DFT results

r2SCAN meta-GGA gives HfSn2S6 [R-3] (remark: doubtful: it includes the strain energy of another functional's geometry) an enthalpy of formation of -0.90 eV atom⁻¹.
DFT-LDA predicts that YLuV2Se8 [#82] has an enthalpy of formation of -0.89 eV atom⁻¹.
rVV10 gives Sn3Ge2S10 [P-3m1] an enthalpy of formation of -0.39 eV atom⁻¹.
SOGGA11 gives Pb6SnS7 [#166] (remark: doubtful: it includes the strain energy of another functional's geometry) an enthalpy of formation of -0.42 eV atom⁻¹.